Computed values

Within ωB97X-D3(BJ), the gas-phase abstraction MoCp2Cl2 + CH3 → MoCp2Cl + CH3Cl is found to have a q_Hirshfeld(Mo) in product 1 of 0.41 e, an interatomic distance R(C-Cl) of the newly created bond in the second product of 1.77 angstrom, a Mayer's bond order for the new carbon-chlorine bond in the second-listed product of 0.97 and a Hirshfeld charge at the C center of the second product of -0.08 e.